First-principles data

Crystal & Space group & System & Method & Remark & Result & experiment \\
\hline
Hf$_2$TaSSe$_5$ & Cm & two-dimensional (2D) nanosheet, 1 layer & BEEF-vdW & doubtful & E$_{vac}$ − E$_F$ 5.2 eV & - \\
AsP$_3$ & Pm & - & r²SCAN+D3(BJ) & - & a-axis length 4.418 Å; cell length b 3.428 Å; unit-cell parameter c 5.584 Å; ρ$_{calc}$ 3.473 g/cm^3; average nearest-neighbor distance ⟨d$_{NN}$⟩ 2.281 Å; angle β between the conventional lattice vectors a and c 108.4 ° & - \\
MgPtCuIn & F-43m & - & HSE06 & - & DOS within ~0.2 eV of E$_F$ 0.246 states/eV per atom; average band velocity magnitude at E$_F$ 13.49 10⁵ m/s & - \\
β1-Cu$_3$Al & Fm-3m & substitutional Ti on the Al site ($\mathrm{Ti_{Al}}$), 1 in 8 & r²SCAN & - & a-axis length 5.795 Å; mean dopant-site bond length (CN = 8) 2.557 Å; change in cell volume per atom 0.666 % & - \\
(100) Pb$_4$SnTe$_5$ surface & Immm & 9.1 Å film & LDA & - & IP 4.8 eV & - \\
4H-silver iodide & - & - & rVV10 & - & CBM effective mass 0.19 mₑ & AgI (phase not stated): electron mass = 0.53 m_e (weighted average over directions) \\
(100) Ti$_3$AuAl$_2$ surface & Cmmm & 7.8 Å film & r²SCAN & - & average nearest-neighbor distance ⟨d$_{NN}$⟩ 2.699 Å; film thickness t from the outermost nuclear positions 5.895 Å; minimum distance between any two atoms 2.656 Å & - \\
ScTe & P63/mmc & Bi substituting for Sc, 1 in 16 & r²SCAN+SOC & doubtful: it includes the strain energy of another functional's geometry & ΔE$_{sub}$ 3.6 eV & - \\
(001) LaAu surface & Pnma & 8.9 Å film & HSE06 & doubtful: it includes the strain energy of another functional's geometry & surface formation energy 1.0 J/m^2 & - \\
MgPb$_3$S$_2$Se$_2$ & R-3m & - & AM05 & - & computed energy gap 0.3 eV & - \\
MgInAl & I4mm & neutral Mg on the Al site ($\mathrm{Mg_{Al}}$), 27-atom cell, from the pure elements & LDA & doubtful: it includes the strain energy of another functional's geometry & formation enthalpy -0.3 eV & - \\
YRuSn$_2$ & Cmcm & - & HSE06 & doubtful: it includes the strain energy of another functional's geometry & ΔH$_f$ -0.7 eV atom⁻¹ & - \\
La$_3$PAs$_2$ & Immm & - & r²SCAN & doubtful: the gap is so narrow that the bands may be crossed or inverted & computed energy gap 0.1 eV & - \\
Hf$_4$GePN$_2$ & P-6m2 & neutral P vacancy ($\mathrm{V_{P}}$), 32-atom cell, from the pure elements & r²SCAN & - & formation enthalpy 3.4 eV & - \\
Y$_2$Cr$_2$C$_3$ & C2/m & substitutional N on the C site ($\mathrm{N_{C}}$) (3-fold site), 1 in 12 & AM05 & - & DOS within ~0.4 eV of E$_F$ 0.624 states/eV per atom & - \\
AuCuIn$_2$Te$_4$ & Fmm2 & - & r²SCAN0 & - & computed energy gap 1.3 eV & - \\
CrSbS$_3$ (chromium antimony trisulfide) & Pnma & (001) slab, 18.8 Å film & GGA-PBEsol & - & IP 4.8 eV & - \\
YSc3Rh4Te4 & P-43m & - & MACE-MPA-0+D3(BJ) (machine-learned potential) & - & atomic volume 21 Å³ per atom & - \\
V$_5$Ga$_2$Si & I4/mcm & - & GGA-PBEsol & - & ΔH$_f$ -0.3 eV atom⁻¹ & - \\
rutile vanadium dioxide & - & substitutional Ga on the vanadium site ($\mathrm{Ga_{V}}$), 1 in 8 & r²SCAN & - & a-axis length 4.526 Å; unit-cell parameter c 2.853 Å; mean dopant-site bond length (CN = 6) 1.977 Å; change in cell volume per atom 0.182 % & - \\
Pd$_2$CuIn & P4/mmm & neutral interstitial B atom ($\mathrm{B_{i}}$), 32-atom cell, from the pure elements & r²SCAN & - & formation enthalpy 0.6 eV & - \\
Sc3Cu2Zn3 & P-62m & Al substituting for Zn, 1 in 9 & GGA-PBEsol & - & ΔE$_{sub}$ -0.3 eV & - \\
GaAl$_3$Sb$_4$ & P3m1 & - & r²SCAN & - & a-axis length 4.351 Å; unit-cell parameter c 14.34 Å & - \\
ScZrBi & I4/mmm & substitutional Hf on the Zr site ($\mathrm{Hf_{Zr}}$), 1 in 10 & r²SCAN+rVV10 & - & ΔE$_{sub}$ 0.3 eV & - \\
Zr$_6$AlTe$_2$ & P31m & neutral interstitial Al ($\mathrm{Al_{i}}$), 27-atom cell, from the pure elements & r²SCAN & - & formation enthalpy 2.7 eV & - \\
(110) BaGeAs$_2$ surface & I-42d & 15.8 Å film & LDA & - & E$_{vac}$ − E$_{CBM}$ 3.4 eV & - \\
(001) TaRh surface & Pmma & 14.3 Å film & GGA-PBEsol & - & E$_{vac}$ − E$_F$ 4.6 eV & - \\
BeZnSe$_2$ & P-4m2 & substitutional I on the Se site ($\mathrm{I_{Se}}$), 1 in 16 & r²SCAN & - & ΔE$_{sub}$ 3.0 eV & - \\
Ca$_3$RhIn$_3$Ge$_2$ & P-62m & - & r²SCAN & - & DOS within ~0.2 eV of E$_F$ 0.586 states/eV per atom & - \\
Cu$_2$SnP$_2$ & P-3m1 & - & r²SCAN+D3(BJ) & - & atomic volume 16 Å³ per atom & - \\
Mo2Ru5 & R-3m & (11-20) surface, 6.7 Å film & r²SCAN & - & DOS within ~0.2 eV of E$_F$ 1.128 states/eV per atom & - \\
CoPdSb2 & P-3m1 & - & HSE06 & - & atomic volume 18 Å³ per atom & - \\